With rev-vdW-DF2, we obtain for Cs3Ag2Cl2Br3 [I4/mmm] (-1% uniaxial strain along [110]) an energy relative to the unstrained cell of 0.410 meV/atom and a uniaxial stress, positive in tension of -0.354 GPa.

Calculations on lanthanum oxyselenide (La2O2Se) [No. 139] (-1% biaxial strain parallel to (001)) with r²SCAN yield an energy relative to the unstrained cell of 2.587 meV/atom and a mean in-plane stress, positive in tension of -1.932 GPa.

With optB88-vdW, we obtain for AsIn4NPSb [No. 8] (uniaxially strained by -0.75% along [010]) an energy relative to the unstrained cell of 0.231 meV/atom and a uniaxial stress, positive in tension of -0.478 GPa.

With optB88-vdW, we obtain for tetragonal scheelite bismuth vanadate [No. 88] (+1.5% biaxial strain parallel to (110)) an energy relative to the unstrained cell of 3.547 meV/atom and a mean in-plane stress, positive in tension of 2.653 GPa.

With MACE-MPA-0 (machine-learned potential), we obtain for Cu4ZrS4 [I-42m] (-1.6% biaxial strain in the (110) plane) an energy relative to the unstrained cell of 4.225 meV/atom and a mean in-plane stress, positive in tension of -2.342 GPa.

Calculations on Al2Se2Te [No. 109] (uniaxially strained by -1.5% along [100]) with r²SCAN yield an energy relative to the unstrained cell of 1.228 meV/atom and a uniaxial stress, positive in tension of -0.902 GPa.

With GGA-PBEsol, we obtain for GeSSnTe [No. 6] (-1% biaxial strain parallel to (100)) an energy relative to the unstrained cell of 1.226 meV/atom and a mean in-plane stress, positive in tension of -0.752 GPa.

Calculations on wurtzite gallium arsenide (sheared by +2.25% between the [0001] and [11-20] axes) with DFT-LDA yield an energy relative to the unstrained cell of 1.241 meV/atom and a shear stress of 0.793 GPa.